Calculated properties

PBEsol ΔSCF on r2SCAN+rVV10 geometries gives a surface Zr atom (bonded to 6 O, and to O of the adsorbate; 1.4 Å below the adsorbate-free surface's top heavy atom; one of 2 alike) beside reacted EtCOOH (split into C3H5O2 (on Zr) and H (on O)) on clean m-ZrO$_2$($\bar{1}$11) (coverage 0.75 per nm²) (remark: its lab check passed, but had no case like this; its calibration, in a metal, may not carry over; other products may be lower; less sure for a transition metal in a compound) a core-level Zr 3d5/2 binding energy (from the vacuum level of the adsorbate-free surface, calibrated to one measured line) of 186.39 eV.
HSE06 ΔSCF on r2SCAN+rVV10 geometries gives a Zr atom (in Cl3Zr; bonded to 3 Cl, and to 3 O of the surface) of reacted ZrCl4 (split into Cl3Zr (on O) and Cl (with no bond to the surface)) on OH–Si(111) with 100% coverage of the atop sites (coverage 0.87 per nm²) (remark: its lab check passed, but had no case like this; an idealized termination; its calibration, in a metal, may not carry over; other products may be lower; less sure, as electrons probably drifted into a level that the hole pulls down; less sure for a transition metal in a compound) a core-level Zr 3d5/2 binding energy (from the vacuum level of the adsorbate-free surface, calibrated to one measured line) of 187.04 eV.